First-principles data

formula; space group; case; theory; remark; defect formation energy [eV]
tetragonal Ag1 Al3 Cu1; I4mm, tetragonal; neutral Cu-on-Ag antisite, 45-atom simulation cell, with respect to the elemental phases; SCAN; doubtful: it includes the strain energy of another functional's geometry; -0.10
trigonal Ba1 Ir1 O6 Pt1; P312, trigonal; neutral Ba self-interstitial, 27-atom simulation cell, with respect to the elemental phases; BLYP; doubtful: it includes the strain energy of another functional's geometry; -3.00
CdZnSeTe; R3m; neutral Zn-on-Te antisite, 28-atom cell, from the pure elements; DFT-HSE06; -; 2.63
orthorhombic Cr3 N4 Nb4 W1; Amm2, orthorhombic; neutral missing Cr atom (14-fold site), 24-atom simulation cell, with respect to the elemental phases; DFT (LDA); doubtful: it includes the strain energy of another functional's geometry; 3.36
rhombohedral C5 Hf4 V1; R-3m, rhombohedral; neutral missing C atom (site 1 of 3), 30-atom simulation cell, with respect to the elemental phases; vdW-DF2; doubtful: it includes the strain energy of another functional's geometry; 1.19
hexagonal S1 Se1 Sn1; P6_3mc, hexagonal; neutral Se self-interstitial, 24-atom simulation cell, with respect to the elemental phases; r2SCAN+rVV10; doubtful: it includes the strain energy of another functional's geometry; 1.97
SnPt4S10; C2/m; neutral S vacancy (site 4 of 5), 30-atom cell, from the pure elements; r2SCAN+D3(BJ); -; 2.34
rhombohedral C7 Hf6 Nb1; R-3m, rhombohedral; neutral missing C atom (site 3 of 4), 42-atom simulation cell, with respect to the elemental phases; DFT-PBEsol; -; 1.14
rhombohedral Al2 Pd1 Sc4 Zn1; R-3m, rhombohedral; neutral missing Zn atom, 32-atom simulation cell, with respect to the elemental phases; r2SCAN+D3(BJ); -; 1.93
orthorhombic Pb3 S1 Se3 Sn1; Amm2, orthorhombic; neutral missing Sn atom, 32-atom simulation cell, with respect to the elemental phases; DFT (LDA); doubtful: it includes the strain energy of another functional's geometry; 1.79
AuAg14Bi; Amm2; neutral Ag vacancy (site 1 of 7), 32-atom cell, from the pure elements; BLYP; doubtful: it includes the strain energy of another functional's geometry; 0.18
orthorhombic Ir1 Nb6 W1; Amm2, orthorhombic; neutral missing Nb atom (site 2 of 4), 32-atom simulation cell, with respect to the elemental phases; PET-MAD-S 1.6 (machine-learned potential); -; 1.93